{"formula": "orthorhombic scandium orthoaluminate", "sg": "Pna21, #33", "xc": "r2SCAN meta-GGA", "magnetic moment [μ_B/atom]": 0.0}
{"formula": "GaSe2", "sg": "P-1", "xc": "r²SCAN+D4", "magnetic moment [μ_B/atom]": 0.0}